Simulation summary

Q: What does DFT (PBEsol) give for MgCd<sub>2</sub>HgTe<sub>4</sub> (R3m, rhombohedral)?
A: The conduction-band effective mass is 0.04 m₀.

Task: estimate the r2SCAN+D3(BJ)-ATM result for In<sub>6</sub>P<sub>5</sub>As (C2, monoclinic).
Answer: conduction-band effective mass 0.07 m₀